Calculated properties

## (100) TiWO4 surface (No. 119), 7.7 Å film
LDA results
surface energy: 1.3 J/m2

## (11-20) Al2NP surface (No. 156), 5.2 Å film
r2SCAN results
electron affinity: 3.7 eV

## ordered AlP0.4As0.6 (No. 8)
PET-OMAD-S (machine-learned potential) results
lowest optical phonon at the zone centre (negative if imaginary): 78.48 cm⁻¹

## (010) Sn2PbO3 surface (No. 11), 7.9 Å film
HSE06@PBE results
calculated smallest direct gap: 2.303 eV

## ordered In0.2Al0.8 (No. 139)
PET-OMat-S (machine-learned potential) results
volume: 19 Å³/atom

## ordered Hf0.5Zr0.25Ti0.25O2 (No. 121), Va(O)^× defect (4-fold site), 24-atom cell, from the pure elements
PBEsol results
defect formation energy: 5.7 eV

## Li4SSe (R-3m), (11-20) surface, 10.4 Å film
LDA results
calculated smallest direct gap: 2.984 eV

## CuCo3 (No. 187), Ni(Co) defect (next to 12 Co), 3.7% Ni
PBE results
density of states within about 0.4 eV of the Fermi level: 0.977 states/eV per atom
spin polarisation near the Fermi level: -61.26 %
net spin moment of the cell: 41.41 μB
largest spin moment on one atom: 1.613 μB

## (010) ordered Sr0.5Ca0.5Zn2P2 surface (No. 12), 6.0 Å film
PBEsol results
calculated smallest direct gap: 0.838 eV

## Zr2SO3 (No. 31)
r2SCAN results
remark: doubtful: the cell and its end members may not have kept one structure
energy of mixing from ZrO2 and ZrS2 in the Pnma structure: 144.1 meV/atom

## HfPN3 (No. 38), Ge(P) defect, 1 in 6
r2SCAN results
lattice constant a: 2.996 Å
lattice constant b: 5.509 Å
lattice constant c: 8.767 Å
mean distance from the doped site to its 4 nearest neighbours: 1.873 Å
change in volume per atom: 2.303 %

## (110) zinc-blende cadmium oxide surface, 10.6 Å film
PBE results
remark: doubtful: it includes the strain energy of another functional's geometry
surface energy: 0.7 J/m2
expt.: CdO (Fm-3m): mean surface energy = 0.5 J/m² (rough surface enthalpy from heat of dissolution of powder, heat of solution calorimetry)